At the r2SCAN meta-GGA level, CaAuScSe3 (P21/m) shows an elastic constant C<sub>46</sub> of 1.4 GPa. According to r2SCAN meta-GGA, monoclinic Fe-Ni compound Fe<sub>7</sub>Ni<sub>3</sub> (C2/m, No. 12) has an elastic constant C<sub>44</sub> of 114 GPa, an elastic constant C<sub>55</sub> of 100 GPa, an elastic constant C<sub>66</sub> of 117 GPa, an elastic constant C<sub>15</sub> of -18.7 GPa, an elastic constant C<sub>25</sub> of -2.3 GPa and an elastic constant C<sub>35</sub> of 14.6 GPa. According to r2SCAN meta-GGA, tetragonal Sc-Zr-Zn compound ScZr<sub>4</sub>Zn<sub>5</sub> (P4/mmm, No. 123) has an elastic constant C<sub>11</sub> of 141 GPa, an elastic constant C<sub>12</sub> of 88.6 GPa, an elastic constant C<sub>13</sub> of 91.2 GPa, an elastic constant C<sub>33</sub> of 139 GPa, an elastic constant C<sub>44</sub> of 75.3 GPa and an elastic constant C<sub>66</sub> of 74.2 GPa. At the r2SCAN meta-GGA level, SrCuMg(PO4)2 (P-1) shows an elastic constant C<sub>11</sub> of 169 GPa, an elastic constant C<sub>12</sub> of 66.7 GPa, an elastic constant C<sub>13</sub> of 58.3 GPa, an elastic constant C<sub>22</sub> of 179 GPa, an elastic constant C<sub>23</sub> of 66.3 GPa and an elastic constant C<sub>33</sub> of 158 GPa. At the r²SCAN+rVV10 level, orthorhombic C<sub>8</sub>H<sub>9</sub>IO<sub>2</sub> (Cmc2<sub>1</sub>, No. 36) shows an elastic constant C<sub>11</sub> of 16.9 GPa, an elastic constant C<sub>12</sub> of 8.5 GPa, an elastic constant C<sub>13</sub> of 7.6 GPa, an elastic constant C<sub>22</sub> of 15.7 GPa, an elastic constant C<sub>23</sub> of 9.9 GPa and an elastic constant C<sub>33</sub> of 16.0 GPa. According to r2SCAN meta-GGA, tetragonal Sc-Zr-Pd compound Sc<sub>2</sub>ZrPd (P4/mmm, No. 123) has an elastic constant C<sub>11</sub> of 155 GPa, an elastic constant C<sub>12</sub> of 59.4 GPa, an elastic constant C<sub>13</sub> of 65.3 GPa, an elastic constant C<sub>33</sub> of 102 GPa, an elastic constant C<sub>44</sub> of 43.9 GPa and an elastic constant C<sub>66</sub> of 30.3 GPa. According to r2SCAN meta-GGA, cubic ordered Hf<sub>0.75</sub>Zr<sub>0.25</sub>N (Pm-3m, No. 221) has an elastic constant C<sub>11</sub> of 599 GPa, an elastic constant C<sub>12</sub> of 118 GPa and an elastic constant C<sub>44</sub> of 127 GPa. At the r²SCAN+rVV10 level, Ru(CO)6(BF4)2 (I4/m) shows an elastic constant C<sub>11</sub> of 34.3 GPa, an elastic constant C<sub>12</sub> of 4.4 GPa, an elastic constant C<sub>13</sub> of 13.7 GPa, an elastic constant C<sub>33</sub> of 33.8 GPa, an elastic constant C<sub>44</sub> of 13.1 GPa and an elastic constant C<sub>66</sub> of 8.9 GPa.